Simulation summary

cubic Y₂O₃, hafnium–hydrogen defect pair (Hf_Y–Hᵢ), charge 0, C1 symmetry, local vibrational mode: the 2nd highest of 3 / r2SCAN meta-GGA / Δω_harm (H→D at the defect): -311.1 cm-1 / harmonic isotopic frequency ratio ω_H/ωD (D substituted for the H atom of the defect): 1.390